Simulation summary

| crystal | symmetry | case | theory | remark | result | experiment |
|---|---|---|---|---|---|---|
| Ag2ZnSiS4 | Pc | - | DFT (r2SCAN) | - | modulus of rigidity (G) 20 GPa; elastic modulus (E) 56 GPa | - |
| PtAgPS2 | Cmc2_1 | - | the Bethe-Salpeter equation for an X-ray absorption spectrum (on r2SCAN's bands) | at one of S's 2 sites | σ_abs at the first S K-edge XAS peak (BSE) 0.23 Mb | - |
| Zn4TeSe3 | I-42m | - | MPB, on r2SCAN+rVV10 with the gap of HSE06 | - | lower wavelength bound of a waveguide's anomalous-dispersion regime 784 nm | - |
| ThGe2 | Cmcm | - | DFT (r2SCAN) | - | volume 23.6 Å³ per atom | - |
| In2GeTe | I-42d | - | DFT (r2SCAN) | - | calculated direct band gap 0.17 eV | - |
| Cu3ZnW4O16 | P1 | - | r2SCAN+U | - | bulk modulus B_0 130 GPa | - |
| K8As2Te | Immm | - | r2SCAN+rVV10 | - | D_calc 2.53 g/cm^3; formation energy with respect to competing phases 2 meV per atom; cohesive energy E_c 2.12 eV/atom | - |
| MnMg3S4 | P-43m | - | DFT (r2SCAN) | - | maximum local magnetic moment 4.24 μ_B; μ_0M 0.00 T; energy by which FM order is favored over the best competing order -5 meV per magnetic atom | - |
| Cu5Na2Si4O14 | P-1 | - | HSE06, on the structure from r2SCAN+U, of the electrons alone, at long wavelengths | - | refractive index anisotropy (Δn) 0.163; index of refraction 1.741 | - |
| LaMoO4 | P21/c | - | r2SCANh | - | total magnetic moment per atom 0.00 μ_B/atom | - |
| MgCu2-type Pt2Ba | - | - | DFT (r2SCAN) | - | volume 21.2 Å³ per atom | - |
| distorted 1T-NbTe2 | - | - | r2SCAN, for the best-conducting or the mean polarisation | above a zero of ε1 at 1.42 eV that is too damped to count | lowest plasmon energy for the most conductive or the average polarisation 19.51 eV | - |
| Sn2CaSr2N2 | P2_1/m | (101) surface | DFT (r2SCAN) | - | work function 2.55 eV | - |
| BaSr2MgSi2O8 | P-3m1 | - | hybrid DFT (HSE06) | - | calculated direct band gap 6.83 eV; calculated electronic band gap E_g with SOC included 6.66 eV; D_calc 4.71 g/cm^3; formation energy with respect to competing phases -4 meV per atom | - |
| NbVCr | Imma | - | DFT (r2SCAN) | - | formation enthalpy -0.01 eV/atom | - |
| Bi2Te2S | R-3m | - | Boltzmann equation in r2SCAN+rVV10 | relaxed again to a volume 8% larger than its try's | r2SCAN BTE coherent share of κ_lat at 300 K 5.24 %; ratio of maximum to minimum directional lattice thermal conductivity at 300 K from the Boltzmann transport equation with the r2SCAN functional 3.53; lattice contribution to the thermal conductivity along the least conducting axis at 300 K, calculated by solving the BTE with the r²SCAN functional 0.77 W/m·K; r2SCAN Boltzmann-equation mean phonon linewidth relative to frequency at 300 K 2.86 %; κ_l,avg (300 K, phonon BTE, r2SCAN) 2.07 W/m·K | - |
| ZnMg4Se5 | Cmc2_1 | temperature: 300 | Boltzmann equation in r2SCAN | - | κ_l,avg (300 K, phonon BTE, r2SCAN) 12.03 W/m·K; κ_lat along the lowest-conductivity axis (T = 300 K, r²SCAN) 10.22 W/m·K; ratio of maximum to minimum directional lattice thermal conductivity at 300 K from the Boltzmann transport equation with the r2SCAN functional 1.36; r2SCAN Boltzmann-equation mean phonon linewidth relative to frequency at 300 K 0.83 %; r2SCAN BTE coherent share of κ_lat at 300 K 1.93 % | - |
| GaRbI3 | P2_1/c | (010) surface | DFT (r2SCAN) | - | surface energy σ 0.09 J m-2 | - |
| Sn6Nb6Y | P6/mmm | - | DFT (r2SCAN) | - | bulk modulus B_0 125 GPa | - |
| Fe2Cu3CaSb2O12 | Pn-3 | - | r2SCAN+U | - | Λ_50 (r2SCAN+U phonon BTE, 300 K) 64.0 nm; four-phonon contribution to the total scattering rate of heat-carrying phonons at 300 K (BTE, r2SCAN+U) 5.7 % | - |
| double perovskite OsInSr2O6 | - | - | DFT (r2SCAN) | - | bulk modulus B_0 163 GPa | - |
| Ga3Zr4Ge | Pmm2 | - | DFT (r2SCAN) | - | formation enthalpy -0.79 eV/atom | - |
| V3Zn | Cmmm | - | DFT (r2SCAN) | - | D_calc 6.76 g/cm^3; formation energy with respect to competing phases 8 meV per atom; cohesive energy E_c 3.91 eV/atom; density of states at the Fermi level 0.89 per eV per atom | - |
| AlSiSe3 | P-31m | - | DD-RSH-CAM with spin-orbit coupling | - | calculated energy gap 2.80 eV | - |
| Nb2BN | Cmcm | - | DFT (r2SCAN) | - | D_calc 7.92 g/cm^3; formation energy with respect to competing phases 33 meV per atom; cohesive energy E_c 7.02 eV/atom; density of states at the Fermi level 0.26 per eV per atom | density 7.85 g/cm³ (orthorhombic, powder, X-ray density, nitrogen-deficient Nb2BN(1-x), X-ray diffraction) |
| BiSr2RbO5 | P2_1/c | - | r2SCAN+rVV10 | - | total magnetic moment per atom 0.00 μ_B/atom | - |
| In4GeS4 | Pa-3 | temperature: 300 | Boltzmann equation in PBEsol | - | mean κ_L at 300 K (BTE, PBEsol) 3.19 W/m·K; phonon thermal conductivity κ_ph in the direction where it is lowest, from the Boltzmann equation with the PBEsol functional at 300 K 3.19 W/m·K; ratio of κ_ph in the most conductive direction to that in the least conductive (300 K, Boltzmann equation, PBEsol) 1.00; average fractional linewidth Γ/ω at T = 300 K from the phonon BTE with PBEsol force constants 1.17 %; ratio of off-diagonal to total phonon thermal conductivity at 300 K in a PBEsol BTE calculation 5.64 % | - |
| AuMgCuSiTe4 | I-4 | - | r2SCAN's bands fitted to HSE06's (with spin-orbit coupling) | - | E_g used (HSE06+SOC) 1.24 eV | - |
| Ba5Al6O14 | Cmc21 | - | Boltzmann equation in r2SCAN | - | r2SCAN BTE coherent share of κ_lat at 300 K 17.54 %; ratio of maximum to minimum directional lattice thermal conductivity at 300 K from the Boltzmann transport equation with the r2SCAN functional 1.37; κ_lat along the lowest-conductivity axis (T = 300 K, r²SCAN) 2.54 W/m·K; r2SCAN Boltzmann-equation mean phonon linewidth relative to frequency at 300 K 1.68 %; κ_l,avg (300 K, phonon BTE, r2SCAN) 2.98 W/m·K | - |
| In3LiP2S2 | P-4m2 | - | DFT (r2SCAN) | - | total magnetic moment per atom 0.00 μ_B/atom | - |
| Ag2SiSe3 | P21/c | - | hybrid DFT (HSE06) | - | calculated direct band gap 1.77 eV | - |
| CoNdSi3 | I4mm | - | DFT (r2SCAN) | - | formation enthalpy -0.61 eV/atom | - |